Simulation summary

A neutral $\mathrm{Mg_{i}}$ center in MgRuSn$_{4}$ intermetallic [I4/mcm] (24-atom supercell) was studied in r2SCAN meta-GGA (remark: doubtful), where its D(E) averaged from about 0.4 eV below to about 0.4 eV above E$_{F}$ equals 0.340 states/eV per atom.
PtCuAl$_{4}$ intermetallic [R-3m] was studied in r2SCAN meta-GGA, where its D(E) averaged from about 0.4 eV below to about 0.4 eV above E$_{F}$ equals 0.335 states/eV per atom.
Within r2SCAN+rVV10, the hafnium niobium sulfide HfNbS$_{4}$ [P-3m1] is found to have a D(E) averaged from about 0.4 eV below to about 0.4 eV above E$_{F}$ of 0.325 states/eV per atom.
Within GGA-PBE, Hg$_{2}$PBr [R3m] is found to have a D(E) averaged from about 0.4 eV below to about 0.4 eV above E$_{F}$ of 0.115 states/eV per atom.
A 2D form of NbSSe was studied in DFT-LDA (remark: doubtful), where its D(E) averaged from about 0.4 eV below to about 0.4 eV above E$_{F}$ equals 0.527 states/eV per atom.
Within rev-vdW-DF2, ordered WGe$_{0.75}$Si$_{1.25}$ [Amm2] is found to have a D(E) averaged from about 0.4 eV below to about 0.4 eV above E$_{F}$ of 0.202 states/eV per atom.
ordered W$_{0.5}$Mo$_{0.5}$Al$_{5}$ [P312] was studied in LAK, where its D(E) averaged from about 0.4 eV below to about 0.4 eV above E$_{F}$ equals 0.176 states/eV per atom.
VFePd3Ni3 [P-4m2] was studied in rSCAN, where its D(E) averaged from about 0.4 eV below to about 0.4 eV above E$_{F}$ equals 0.714 states/eV per atom, its spin polarisation in the vicinity of the Fermi level equals -12.22 % and its maximum local spin moment equals 3.351 μ_B.
Within GGA-PBE, a neutral $\mathrm{v_{C}}$ center in Hf$_{2}$TiCN$_{2}$ [I4/mmm] (30-atom supercell) is found to have a D(E) averaged from about 0.4 eV below to about 0.4 eV above E$_{F}$ of 0.309 states/eV per atom.
Within optB88-vdW, a $\mathrm{Sb_{Mo}}$ center in niobium molybdenum sulfide NbMoS$_{4}$ [P-6m2] (1-in-4 replacement) (remark: doubtful) is found to have a D(E) averaged from about 0.4 eV below to about 0.4 eV above E$_{F}$ of 0.491 states/eV per atom.
Within PW91, the scandium gallium antimonide ScGaSb$_{2}$ [R-3m] is found to have a D(E) averaged from about 0.4 eV below to about 0.4 eV above E$_{F}$ of 0.637 states/eV per atom.
A neutral $\mathrm{Ru_{Sc}}$ center in ScRu intermetallic [R-3m] (biaxial ε$_{∥}$ = +2% on (111), 32 atoms/cell) was studied in GGA-PBEsol, where its D(E) averaged from about 0.4 eV below to about 0.4 eV above E$_{F}$ equals 0.823 states/eV per atom.
Within optB86b-vdW, ZrSi2-type hafnium disilicide is found to have a D(E) averaged from about 0.4 eV below to about 0.4 eV above E$_{F}$ of 0.267 states/eV per atom.
Within GGA-PBEsol, a neutral P interstitial in GaBPAs [R3m] (28-atom cell) is found to have a D(E) averaged from about 0.4 eV below to about 0.4 eV above E$_{F}$ of 0.148 states/eV per atom.
Within GGA-PBEsol, Al substituting for Si (8-fold site) in Pt3PdGe2Si2 [Pm] (1 in 8) is found to have a D(E) averaged from about 0.4 eV below to about 0.4 eV above E$_{F}$ of 0.254 states/eV per atom.
Cd substituting for Au (site 3 of 3) in AgCuAu3Sn3 [Pm] (16.7% Cd) was studied in r2SCAN meta-GGA, where its D(E) averaged from about 0.4 eV below to about 0.4 eV above E$_{F}$ equals 0.370 states/eV per atom.